r2SCAN predicts that tetragonal NbRh$_{4}$In$_{3}$ (I4/mmm, no. 139) has an average interband dielectric loss factor ε″ over the 800–2500 nm band of 31. r2SCAN gives rhombohedral Y$_{8}$Ga$_{3}$Se$_{4}$S (R-3m, no. 166) an average interband dielectric loss factor ε″ over the 800–2500 nm band of 24. r2SCAN gives hexagonal La$_{3}$IrPd$_{2}$Sn$_{3}$ (P-62m, no. 189) an average interband dielectric loss factor ε″ over the 800–2500 nm band of 17. r2SCAN gives RuPd2Pt2 (R-3m) an average interband dielectric loss factor ε″ over the 800–2500 nm band of 93.